Calculated properties

tetragonal hafnium ruthenium platinum silicide (HfRuPtSi₂) (space group I4̄m2), neutral Pt antisite on the Ru site (PtRu), 45-atom supercell, referenced to the pure elements / PBEsol / formation energy E_f 0.10 eV
hexagonal close-packed Ru, neutral native Ru interstitial (Ruᵢ), 36-atom supercell, referenced to the pure elements / SevenNet-l3i5 (machine-learned potential) / formation energy E_f 7.46 eV
In3AlSb4 (space group Pm), neutral In-on-Al antisite, 32-atom cell, from the pure elements / PET-OMat-S+D3(BJ) (machine-learned potential) / formation energy E_f -0.02 eV
hexagonal Hf-Ru-Al compound Hf₆RuAl₂ (space group P6̄2m), neutral vacancy on the Al sublattice (VAl), 27-atom supercell, referenced to the pure elements / AM05 (remark: doubtful: it includes the strain energy of another functional's geometry) / formation energy E_f 3.22 eV
CrZnSF5 (space group P1), neutral O interstitial, 32-atom cell, from the pure elements / PBEsol / formation energy E_f -1.97 eV
orthorhombic zirconium gallium antimonide (Zr₅Ga₂Sb) (space group Fmmm), neutral Ga antisite on the Sb site (GaSb), 32-atom supercell, referenced to the pure elements / PBEsol / formation energy E_f 1.17 eV
MnAl5 (space group P-62m), neutral Al vacancy (next to 10 Al and 2 Mn), 36-atom cell, Mn-rich / r²SCAN+rVV10 (remark: doubtful: the cell isn't fully relaxed) / formation energy E_f 0.13 eV
Y3Se2 (space group R-3m), neutral Y vacancy (3-fold site), 35-atom cell, Y-rich / MACE-MPA-0 (machine-learned potential) / formation energy E_f 1.77 eV
monoclinic Al₂Ga₃N₂As₃ (space group Cm), neutral vacancy on the Ga sublattice (VGa) (site 3 of 3), 40-atom supercell, referenced to the pure elements / optB86b-vdW (remark: doubtful: it includes the strain energy of another functional's geometry) / formation energy E_f 1.87 eV
tetragonal Mg-Pd-Zn compound MgPd₂Zn (space group I4/mmm), neutral vacancy on the Zn sublattice (VZn), 32-atom supercell, referenced to the pure elements / MS0 (remark: doubtful: it includes the strain energy of another functional's geometry) / formation energy E_f 2.13 eV
monoclinic zirconium niobium nitride (Zr₃Nb₄N₇) (space group Cm), neutral vacancy on the Zr sublattice (VZr) (site 2 of 3), 42-atom supercell, referenced to the pure elements / vdW-DF-cx (remark: doubtful: it includes the strain energy of another functional's geometry) / formation energy E_f 3.19 eV
orthorhombic gallium aluminum arsenide (Ga₃Al₄As₇) (space group Imm2), neutral As antisite on the Al site (AsAl) (site 1 of 2), 28-atom supercell, referenced to the pure elements / r²SCAN / formation energy E_f 2.72 eV